At the PBE0-D3(BJ)//ωB97X-D3(BJ) level, dissociative attachment (e + Y(OH) → OH⁻ + Y, gas phase) (remark: not checked against measurements; an atom's spin-orbit lowering may be too small) shows a thermochemical onset at 0 K of 3.85 eV.

At the harmonic transition-state theory on rev-vdW-DF2 level, the dissociation of Al(N(CH3)2)3I* into Al(N(CH3)2)2I* and N(CH3)2* on Al-terminated Al3Ta(110) (remark: this method missed its lab check on barriers; the barrier may be too low, as DFT didn't follow the whole path) shows a lg(k_fwd/s⁻¹) at 200 °C of 10.5, a lg(k_fwd/s⁻¹) at 300 °C of 10.9, a lg(k_fwd/s⁻¹) at 400 °C of 11.1 and a log10 of the reverse reaction rate per site in s⁻¹ at unit coverages and 300 °C of 0.3.